Compound & Space group & Case & Functional & Remark & Magnetic moment [μB per atom] & observed \\
\hline
D03-ordered Fe3Al & - & (111) in-plane biaxial strain of +1% & PBEsol+SOC & - & 1.47 & unstrained Fe3Al (Fm-3m): saturation moment per atom 1.3 μB \\
MnIrCoGe & F-43m & - & LDA (VWN) & - & 1.25 & - \\
MnSe & P-3m1 & - & rev-vdW-DF2+SOC & not the ground state & 1.18 & - \\
MgMnO2 & P21/m & under +2.25% shear between [100] and [010] & mBJ & - & 0.00 & - \\
MnFe2PtNi2 & P4mm & (001) in-plane biaxial strain of +1% & DFT (PBEsol) & doubtful & 0.00 & - \\
V2InO6 & C2/m & (001) in-plane biaxial strain of +0.75% & DFT (PBEsol) & - & 0.11 & - \\
Fe3Pt2Ni & P3m1 & - & OFR2 & - & 1.62 & - \\
BaFeNiP2 & F222 & - & optB88-vdW & - & 0.00 & - \\
Fe5Hg & Cmmm & - & HSE06 hybrid DFT & - & 2.48 & - \\
Pd3Co2 & Cmmm & - & DFT (PBEsol) & - & 0.96 & - \\
RbGdSeS & P2/m & - & r2SCAN0 & - & 1.75 & - \\
defect chalcopyrite MnGa2Se4 & - & parallel spins & HSE06 hybrid DFT & - & 0.71 & - \\